| compound | symmetry | case | functional | calculated width of the largest electronic gap close to E_F [eV] | calculated E_gap (HOMO-LUMO) [eV] |
|---|---|---|---|---|---|
| Ge4STe3 | Cm | bromine incorporated on the sulfur sublattice (Br_S), 1 in 4 | DFT-LDA | 0.338 | 0.000 |
| Ge2Si3 | R-3m | - | rSCAN | 0.748 | 0.748 |